HfO2:Gd (12.5 cat%) in the monoclinic P21/c phase with compensating V_O on 3.12% of sites, Hf28Gd4O62 SQS supercell, one configuration, matched to the polar phase's (001) plane at +2% biaxial strain, own lowest-energy orientation / DFT-PBEsol (remark: not checked against measurements) / relative energy (polar Pca2_1 film = 0): -59.2 meV per formula unit
polar orthorhombic (Pca21) HfO2 with Ti on 6.25% of the cation sites, Hf30Ti2O64 SQS supercell, one configuration, matched to the polar phase's (001) plane at +1% biaxial strain, own lowest-energy orientation / DFT (LDA) (remark: not checked against measurements) / relative energy (polar Pca2_1 film = 0): -4.6 meV per formula unit
polar orthorhombic (Pca21) Hf0.5Zr0.5O2 with Sn on 6.25% of the cation sites, clamped to the polar phase's (001) plane at 0% biaxial strain, in its own lowest orientation, one quasi-random Hf15Zr15Sn2O64 cell / DFT (LDA) (remark: not checked against measurements) / relative energy (polar Pca2_1 film = 0): 0.0 meV per formula unit
lanthanum and niobium co-doped HfO2, monoclinic P21/c polymorph, 6.25% and 6.25% of cation sites respectively, Hf28La2Nb2O64 SQS supercell, one configuration, matched to the polar phase's (001) plane at 0% biaxial strain, own lowest-energy orientation / DFT-PBEsol (remark: not checked against measurements) / relative energy (polar Pca2_1 film = 0): -33.7 meV per formula unit
tetragonal (P42/nmc) Hf0.5Zr0.5O2 with Al on 6.25% of the cation sites and compensating vacancies on 1.56% of the O sites, clamped to the polar phase's (001) plane at +1% biaxial strain, in its own lowest orientation, one quasi-random Hf15Zr15Al2O63 cell / r²SCAN+rVV10 (remark: this method missed its lab check; the tetragonal cell is distorted, and is tetragonal only on average) / relative energy (polar Pca2_1 film = 0): 8.9 meV per formula unit
ZrO2 in the monoclinic P21/c phase, epitaxially strained to the (101) plane of the polar phase at -2% biaxial strain, in its own lowest-energy orientation / DFT-r2SCAN (remark: not checked against measurements; the monoclinic phase is strongly distorted) / relative energy (polar Pca2_1 film = 0): 13.2 meV per formula unit
Gd:HfO2 in the non-polar Pbcn phase, with Gd on 6.25% of cation sites and compensating V_O on 1.56% of O sites, Hf30Gd2O63 SQS supercell, one configuration, matched to the polar phase's (001) plane at -3% biaxial strain, own lowest-energy orientation / r²SCAN+rVV10 (remark: not checked against measurements) / relative energy (polar Pca2_1 film = 0): 23.7 meV per formula unit
Hf0.5Zr0.5O2:Lu (6.25 cat%) in the monoclinic P21/c phase with compensating V_O on 1.56% of sites, Hf15Zr15Lu2O63 SQS supercell, one configuration, matched to the polar phase's (001) plane at -2% biaxial strain, own lowest-energy orientation / DFT-PBEsol (remark: not checked against measurements) / relative energy (polar Pca2_1 film = 0): -37.3 meV per formula unit
polar orthorhombic (Pca21) ZrO2 with Ca on 6.25% of the cation sites and compensating vacancies on 3.12% of the O sites, clamped to the polar phase's (001) plane at 0% biaxial strain, in its own lowest orientation, one quasi-random Zr30Ca2O62 cell / DFT-r2SCAN (remark: not checked against measurements; the polar phase is strongly distorted; the best-oriented polar phase is strongly distorted) / relative energy (polar Pca2_1 film = 0): 0.0 meV per formula unit
Hf0.5Zr0.5O2:Ba (3.12 cat%) in the monoclinic P21/c phase with compensating V_O on 1.56% of sites, Zr16Hf15BaO63 SQS supercell, one configuration, matched to the polar phase's (001) plane at -3% biaxial strain, own lowest-energy orientation / HSE06 on r²SCAN+rVV10 geometries (remark: not checked against measurements) / relative energy (polar Pca2_1 film = 0): -36.7 meV per formula unit
vacancy-compensated Be-doped Pca2₁ Hf0.5Zr0.5O2, Be on 3.12% of cation sites and vacancies on 1.56% of O sites, Zr16Hf15BeO63 SQS supercell, one configuration, matched to the polar phase's (001) plane at -2% biaxial strain, own lowest-energy orientation / DFT (LDA) (remark: not checked against measurements) / relative energy (polar Pca2_1 film = 0): -25.2 meV per formula unit
Y:HfO2 in the non-polar Pbcn phase, with Y on 6.25% of cation sites and compensating V_O on 1.56% of O sites, Hf30Y2O63 SQS supercell, one configuration, matched to the polar phase's (001) plane at -3% biaxial strain, own lowest-energy orientation / DFT-r2SCAN (remark: not checked against measurements) / relative energy (polar Pca2_1 film = 0): -15.0 meV per formula unit
vacancy-compensated Sc-doped Pca2₁ HfO2, Sc on 6.25% of cation sites and vacancies on 1.56% of O sites, Hf30Sc2O63 SQS supercell, one configuration, matched to the polar phase's (111) plane at -3% biaxial strain, own lowest-energy orientation / DFT-r2SCAN (remark: not checked against measurements) / relative energy (polar Pca2_1 film = 0): -1.8 meV per formula unit
Ti-substituted Pbca ZrO2 (antipolar orthorhombic), Ti/(all cations) = 12.5%, Zr28Ti4O64 SQS supercell, one configuration, matched to the polar phase's (111) plane at +2% biaxial strain, own lowest-energy orientation / HSE06 on r²SCAN+rVV10 geometries (remark: not checked against measurements; the polar phase is strongly distorted) / relative energy (polar Pca2_1 film = 0): 44.9 meV per formula unit
non-polar o-HfO2 (Pbcn) with 1.56% of the O sites empty and no compensating dopant, pseudomorphic to the polar phase's (001) plane biaxially strained by 0%, adopting its own minimum-energy orientation, Hf32O63 cell / DFT-PBEsol (remark: not checked against measurements) / relative energy (polar Pca2_1 film = 0): 95.0 meV per formula unit
Hf0.5Zr0.5O2 + 3.12 at.% Sr (cation basis), orthorhombic Pbca, antipolar, with 1.56% of O sites empty to balance the dopant charge, Zr16Hf15SrO63 SQS supercell, one configuration, matched to the polar phase's (111) plane at +2% biaxial strain, own lowest-energy orientation / DFT-r2SCAN (remark: not checked against measurements) / relative energy (polar Pca2_1 film = 0): -3.1 meV per formula unit
HfO2:Be (3.12 cat%) in the monoclinic P21/c phase with compensating V_O on 1.56% of sites, Hf31BeO63 SQS supercell, one configuration, matched to the polar phase's (001) plane at 0% biaxial strain, own lowest-energy orientation / DFT-r2SCAN (remark: not checked against measurements) / relative energy (polar Pca2_1 film = 0): -58.0 meV per formula unit
antipolar orthorhombic Pbca Hf0.5Zr0.5O2, Hf16Zr16O64 SQS supercell, one configuration, matched to the polar phase's (011) plane at -2% biaxial strain, own lowest-energy orientation / HSE06 on r²SCAN+rVV10 geometries (remark: not checked against measurements) / relative energy (polar Pca2_1 film = 0): -15.8 meV per formula unit
vacancy-compensated Ga-doped Pca2₁ ZrO2, Ga on 12.5% of cation sites and vacancies on 3.12% of O sites, Zr28Ga4O62 SQS supercell, one configuration, matched to the polar phase's (111) plane at 0% biaxial strain, own lowest-energy orientation / DFT-PBEsol (remark: not checked against measurements; the polar phase is strongly distorted; the best-oriented polar phase is strongly distorted) / relative energy (polar Pca2_1 film = 0): -1.7 meV per formula unit
ZrO2 + 6.25 at.% Er (cation basis), orthorhombic Pbca, antipolar, with 1.56% of O sites empty to balance the dopant charge, Zr30Er2O63 SQS supercell, one configuration, matched to the polar phase's (001) plane at 0% biaxial strain, own lowest-energy orientation / HSE06 on r²SCAN+rVV10 geometries (remark: not checked against measurements) / relative energy (polar Pca2_1 film = 0): -1.2 meV per formula unit
ZrO2 + 6.25 at.% Ba (cation basis), orthorhombic Pbca, antipolar, with 3.12% of O sites empty to balance the dopant charge, Zr30Ba2O62 SQS supercell, one configuration, matched to the polar phase's (001) plane at 0% biaxial strain, own lowest-energy orientation / DFT-r2SCAN (remark: not checked against measurements) / relative energy (polar Pca2_1 film = 0): -18.8 meV per formula unit
ZrO2 + 3.12 at.% Be (cation basis), orthorhombic Pbca, antipolar, with 1.56% of O sites empty to balance the dopant charge, Zr31BeO63 SQS supercell, one configuration, matched to the polar phase's (001) plane at -2% biaxial strain, own lowest-energy orientation / HSE06 on r²SCAN+rVV10 geometries (remark: not checked against measurements) / relative energy (polar Pca2_1 film = 0): -32.1 meV per formula unit
vacancy-compensated Ca-doped Pca2₁ Hf0.5Zr0.5O2, Ca on 6.25% of cation sites and vacancies on 3.12% of O sites, Hf15Zr15Ca2O62 SQS supercell, one configuration, matched to the polar phase's (001) plane at 0% biaxial strain, own lowest-energy orientation / r²SCAN+rVV10 (remark: not checked against measurements) / relative energy (polar Pca2_1 film = 0): 0.0 meV per formula unit
polar orthorhombic (Pca21) Hf0.5Zr0.5O2 with La on 6.25% of the cation sites and Ta on 6.25% of the cation sites, clamped to the polar phase's (001) plane at 0% biaxial strain, in its own lowest orientation, one quasi-random Hf14Zr14La2Ta2O64 cell / DFT-PBEsol (remark: not checked against measurements) / relative energy (polar Pca2_1 film = 0): 0.0 meV per formula unit
Sn-substituted Pbca HfO2 (antipolar orthorhombic), Sn/(all cations) = 6.25%, Hf30Sn2O64 SQS supercell, one configuration, matched to the polar phase's (111) plane at 0% biaxial strain, own lowest-energy orientation / DFT-r2SCAN (remark: not checked against measurements) / relative energy (polar Pca2_1 film = 0): -12.8 meV per formula unit
ZrO2 + 12.5 at.% Al (cation basis), orthorhombic Pbca, antipolar, with 3.12% of O sites empty to balance the dopant charge, Zr28Al4O62 SQS supercell, one configuration, matched to the polar phase's (001) plane at -2% biaxial strain, own lowest-energy orientation / DFT (LDA) (remark: not checked against measurements; the polar phase is strongly distorted) / relative energy (polar Pca2_1 film = 0): 2.9 meV per formula unit
vacancy-compensated Ga-doped Pca2₁ Hf0.5Zr0.5O2, Ga on 12.5% of cation sites and vacancies on 3.12% of O sites, Hf14Zr14Ga4O62 SQS supercell, one configuration, matched to the polar phase's (111) plane at +2% biaxial strain, own lowest-energy orientation / DFT-PBEsol (remark: not checked against measurements; the polar phase is strongly distorted; the best-oriented polar phase is strongly distorted) / relative energy (polar Pca2_1 film = 0): -1.6 meV per formula unit
polar orthorhombic (Pca21) Hf0.5Zr0.5O2 with Ti on 12.5% of the cation sites, Hf14Zr14Ti4O64 SQS supercell, one configuration, matched to the polar phase's (111) plane at -2% biaxial strain, own lowest-energy orientation / r²SCAN+rVV10 (remark: not checked against measurements) / relative energy (polar Pca2_1 film = 0): -0.4 meV per formula unit
polar orthorhombic ZrO2 (Pca2₁) with N on 3.12% of anion sites, charge-compensated by vacancies on 1.56% of O sites, pseudomorphic to the polar phase's (111) plane biaxially strained by -2%, adopting its own minimum-energy orientation, Zr32O61N2 cell / DFT-PBEsol (remark: not checked against measurements) / relative energy (polar Pca2_1 film = 0): 0.0 meV per formula unit